Simulation summary

- Ti4FeGe3 (I4/mcm): DFT (r2SCAN) Ti-3d N(E_F) per eV per Ti atom 0.94, Fe-3d N(E_F) per eV per Fe atom 0.48, Ge-4s N(E_F) per eV per Ge atom 0.008, Ge-4p N(E_F) per eV per Ge atom 0.072
- Mg2NiPdAs2 (Ibam): DFT (r2SCAN) Ni-3d N(E_F) per eV per Ni atom 0.78, Pd-4d N(E_F) per eV per Pd atom 0.30, As-4s N(E_F) per eV per As atom 0.019, As-4p N(E_F) per eV per As atom 0.47